| formula | space group | functional | shear modulus μ [GPa] | elastic modulus (E) [GPa] | observed |
|---|---|---|---|---|---|
| orthorhombic-I ZrO₂ | - | PBEsol | 107 | 277 | ZrO2 (baddeleyite, P21/c): shear modulus 97 GPa; ZrO2 (phase not stated): Young's modulus 200 GPa |
| Zn₂MgO₃ | Immm | r2SCAN | 90 | 231 | - |
| SrMn2As2 | Pnma | r2SCAN | 31 | 79 | - |
| Ru₆VTi₂Ge₃ | I4/mmm | PBEsol | 126 | 326 | - |
| SiB₂CS₂ | P3m1 | r2SCAN | 44 | 105 | - |
| OsPaY | Pnma | r2SCAN | 51 | 132 | - |
| BiGa₂SrAs | P2/m | r²SCAN+rVV10 | 31 | 76 | - |
| TiMo4Re2Se8 | P-1 | r2SCAN | 36 | 89 | - |
| Fe2Pd3Pt3 | R-3m | r2SCAN | 83 | 221 | - |
| In₄AgAs₃ | P3̄m1 | r²SCAN+rVV10 | 11 | 30 | - |
| CuLi₂O₂ | Immm | r²SCAN+U+rVV10 | 50 | 130 | - |
| ordered PrMn₂Ge₀.₂₅Si₀.₇₅C | Pmm2 | r2SCAN | 72 | 173 | - |